First-principles data

transition-state theory on rev-vdW-DF2//r²SCAN+rVV10 gives the reaction [C2HN3]H* + RuO4 → [C2HN3]ORuO2(OH)* at a full inhibitor layer of 1,2,4-triazole (bound by triazole + OH* → C2H2N3* + H2O; 3.4 per nm²), less one molecule per cell, on amorphous SiO2 with 4.1 OH per 100 Å² of surface (in-plane cell area 1.45 nm², pressure of the gas 10 Pa) (remark: not checked against measurements; from a constrained structure, not a true saddle; one patch of a glass that a learned potential made; the slab has a lower form; with estimated vibrations) an Arrhenius activation energy of the reaction from the adsorbed state at 250 °C of 0.87 eV, a log10 of the rate constant from the adsorbed state in s⁻¹ at 250 °C of 2.8, a log10 kr (reverse reaction, kr in s⁻¹) at 250 °C of -6.0 and a log10 of the reaction probability at 250 °C of -9.9.